hydroxylated wz-ZnO(10-10) surface bearing 3.0 terminal and 3.0 bridging OH plus 3.0 H2O per nm², reaction O-H* + Ta(NMe2)5 → O-Ta(NMe2)4* + HNMe2 (first ligand exchange), periodic surface cell, 1.34 nm² by HSE06-D3(BJ)//r2SCAN+rVV10 (remark: not checked against measurements) => E_ads of the unreacted molecule (negative = bound) -0.97 eV, E_rxn (separated products vs. separated reactants) -0.44 eV, reaction energy at the most stable site found, from separated reactants to separated products -1.63 eV, reaction energy to the adsorbed product state, referenced to the separated reactants, before desorption -1.19 eV, E_des of the gaseous product 0.75 eV
GaN(000-1) surface with hydrogen adatoms, reaction CH3(g) + H* → CH4(g) (abstraction by a radical) at a surface N atom, H-covered to 0.75 monolayer, 1.05 nm² periodic surface cell by RPBE//r2SCAN+rVV10 (remark: not checked against measurements) => E_ads of the unreacted molecule (negative = bound) 0.00 eV, E_rxn (separated products vs. separated reactants) -0.11 eV, reaction energy to the adsorbed product state, referenced to the separated reactants, before desorption -0.03 eV, E_des of the gaseous product -0.08 eV
dried amorphous SiO2, with strained, exposed Si and 1.4 free OH per nm², reaction O-H* + AlMe3 → O-AlMe2* + CH4 (first ligand exchange), 1.45 nm² cell by ωB97M-V//r2SCAN+rVV10 (remark: not checked against measurements; one patch of a glass that a learned potential made) => E_ads of the unreacted molecule (negative = bound) -1.04 eV, E_rxn (separated products vs. separated reactants) -2.33 eV, reaction energy to the adsorbed product state, referenced to the separated reactants, before desorption -2.44 eV, E_des of the gaseous product 0.11 eV
F-terminated Si0.5Ge0.5(100)-(2×1) surface with one F per dimer atom, etch step (*Ge)2SiF2 + F2(g) → (*Ge)SiF3 + *GeF (F2 breaking the Si-Ge back bond; once the site has reacted with 1 F2), one Si at the site coordinated before the step to F at 1.58 and 1.59 Å and Ge at 2.37 and 2.37 Å, 1.22 nm² simulation cell by HSE06-D3(BJ)//r2SCAN+rVV10 (remark: not checked against measurements; one random arrangement of the alloy) => adsorption energy E_ads prior to reaction, with negative values for exothermic adsorption -0.04 eV
hydroxylated bixbyite In2O3(111) with 3.4 bridging OH/nm², reaction O-H* + SnMe(NMe2)3 → O-SnMe(NMe2)2* + HNMe2 (first ligand exchange), periodic surface cell, 1.78 nm² by r2SCAN+rVV10 (remark: not checked against measurements) => E_ads of the unreacted molecule (negative = bound) -1.75 eV, E_rxn (separated products vs. separated reactants) -1.17 eV, reaction energy at the most stable site found, from separated reactants to separated products -1.83 eV, reaction energy to the adsorbed product state, referenced to the separated reactants, before desorption -2.13 eV, E_des of the gaseous product 0.96 eV
Si(100)-(2×1), with one H on each dimer atom, etch step H2O2(g) → H2O (near the surface, with no covalent bond to it) + O (on the site's neighbour Si and a further Si), with the surface's Si-Si parted (the first reaction of H2O2 near the Si-Si back bond of (*Si)2(*SiH)SiH; biaxially strained by -2%), 1.14 nm² cell by RPBE//r2SCAN+rVV10 (remark: not checked against measurements) => adsorption energy ΔE_ads of the unreacted species (more negative = more strongly bound) 0.17 eV
hydroxylated rutile SnO2(110), with 4.7 terminal OH and 4.7 bridging OH per nm², reaction OH* + AcOH → OAc* + H2O (surface group's replacement), 1.29 nm² cell by rev-vdW-DF2//r2SCAN+rVV10 (remark: not checked against measurements; sensitive to the slab's thickness) => E_ads of the unreacted molecule (negative = bound) -0.68 eV, E_rxn (separated products vs. separated reactants) -0.16 eV, reaction energy to the adsorbed product state, referenced to the separated reactants, before desorption -0.33 eV, E_des of the gaseous product 0.17 eV
hydroxylated α-Al2O3(0001) with 15.3 bridging OH/nm², reaction O-AlEt2* + O3 → O-AlEt(OOOEt)* (oxidant's insertion; following O-H* + AlEt3 → O-AlEt2* + C2H6; the grafted Al is bonded to one O and one OH of the surface), periodic surface cell, 1.37 nm² by rev-vdW-DF2//r2SCAN+rVV10 (remark: not checked against measurements; an electron probably moves on adsorption; the surface has already gained unpaired spins) => E_ads of the unreacted molecule (negative = bound) -1.32 eV
InF3(01-12), ligand transfer F* + SnCl4 → Cl* + SnFCl3, which hands Cl to a top In atom (originally bonded to 6 F), 1.17 nm² cell by r2SCAN+rVV10 (remark: not checked against measurements) => adsorption energy E_ads prior to reaction, with negative values for exothermic adsorption -1.65 eV, reaction energy at infinite separation of both reactants and products 0.01 eV, reaction energy to the adsorbed products, referenced to the separated reactants, excluding desorption -0.52 eV, desorption energy (E_des) of the gas-phase product 0.53 eV
hydroxylated anatase-phase TiO2 (001), terminal OH site density 4.7 per nm², reaction O-H* + TiBr4 → O-TiBr3* + HBr (first ligand exchange), periodic surface cell, 1.28 nm² by HSE06-D3(BJ)//r2SCAN+rVV10 (remark: not checked against measurements; other bonds change too) => E_ads of the unreacted molecule (negative = bound) -1.31 eV
slab of Ge(110) whose top-layer atoms are each capped with one H, etch step (*Ge)(*GeH)GeBr2 + HBr(g) → (*Ge)GeBr3 + *GeH2 (HBr breaking the Ge-Ge chain bond; once the site has reacted with 1 HBr), supercell cross-section 1.36 nm² by r2SCAN+rVV10 (remark: not checked against measurements) => adsorption energy ΔE_ads of the unreacted species (more negative = more strongly bound) -0.24 eV
fivefold-coordinated site on the α-AlF3 (01-12) surface, ligand transfer F* + SiHCl(CH3)2 → H* + SiFCl(CH3)2, which hands H to a top Al atom (originally bonded to 5 F), 1.92 nm^2 surface supercell by RPBE//r2SCAN+rVV10 (remark: not checked against measurements) => adsorption energy E_ads prior to reaction, with negative values for exothermic adsorption -0.09 eV, reaction energy at infinite separation of both reactants and products 0.63 eV, reaction energy to the adsorbed products, referenced to the separated reactants, excluding desorption 2.11 eV